Q: What does r2SCAN+rVV10 shifted to the HSE06 gap give for C3H5NO (#14)?
A: The refractive index in the long-wavelength limit is 1.63, the ion-clamped dielectric constant is 2.64, the index of refraction at 589 nm is 1.65, the birefringence in the long-wavelength limit is 0.192, the birefringence at 589 nm is 0.206 and the νd is 31.